We ran DFT-r2SCAN on Y$_8$SiSe$_3$S$_4$ in R-3m, rhombohedral and found that its absorption of a small sphere in water (400 to 700 nm) is 33 μm²/μm³ and its absorption of a small sphere in water (700 to 1350 nm) is 14 μm²/μm³. We ran r²SCAN+rVV10 on C10H10AuN2O2S8 in P21/c and found that its field gradient Vzz (N) is -5.83 ×10²¹ V/m², its field gradient's asymmetry (N) is 0.25, its quadrupole coupling size (N) is 2.88 MHz, its highest NQR line (N) is 2.34 MHz, its field gradient Vzz (O) is -16.6 ×10²¹ V/m² and its field gradient's asymmetry (O) is 0.95. We ran DFT-r2SCAN on Mg$_2$Pt$_3$Sn$_2$ in R3m, rhombohedral and found that its states at the Fermi level per eV per atom of its element (Pt 5d) is 0.32, its states at the Fermi level per eV per atom of its element (Sn 5s) is 0.11 and its states at the Fermi level per eV per atom of its element (Sn 5p) is 0.46. When MnSnRuO$_6$ in P4$_2$nm, tetragonal is calculated with DFT-HSE06, the sizes of the largest moments within atomic spheres (Mn) is 2.70 μB and the sizes of the largest moments within atomic spheres (Ru) is 1.19 μB.